When Er3Ni2Ga4 in C2/m is calculated with r²SCAN, the elastic shear modulus is 53 GPa and the Young's modulus is 135 GPa.
When tetragonal SnCdAg2Te4 in I-4, tetragonal is calculated with r²SCAN, the elastic shear modulus is 13 GPa and the Young's modulus is 36 GPa.
When B1 scandium arsenide is calculated with r²SCAN, the elastic shear modulus is 61 GPa and the Young's modulus is 150 GPa.
We ran r2SCAN+rVV10 on monoclinic ordered Cd0.5Zn0.5Te0.75Se0.25 in C2, monoclinic and found that its elastic shear modulus is 19 GPa and its Young's modulus is 51 GPa.
When scheelite-type cesium perrhenate is calculated with r²SCAN, the elastic shear modulus is 7 GPa and the Young's modulus is 18 GPa.
We ran r²SCAN on orthorhombic AlGaFe in Pmmm, orthorhombic and found that its elastic shear modulus is 72 GPa and its Young's modulus is 177 GPa.
We ran r2SCAN+rVV10 on hexagonal Ni3KS3 in P6_3/m, hexagonal and found that its elastic shear modulus is 19 GPa and its Young's modulus is 48 GPa.
When Ca3LaNi2 in C2/m is calculated with r²SCAN, the elastic shear modulus is 13 GPa and the Young's modulus is 34 GPa.
We ran r²SCAN on AuCu3-type In3Th and found that its elastic shear modulus is 36 GPa and its Young's modulus is 92 GPa.
When orthorhombic Ga2RuY in Pnma, orthorhombic is calculated with GGA-PBEsol, the elastic shear modulus is 35 GPa and the Young's modulus is 95 GPa.
We ran r²SCAN on A15 IrMo3 and found that its elastic shear modulus is 118 GPa and its Young's modulus is 313 GPa.
We ran r2SCAN+rVV10 on monoclinic In4HgP4S in Cm, monoclinic and found that its elastic shear modulus is 29 GPa and its Young's modulus is 76 GPa.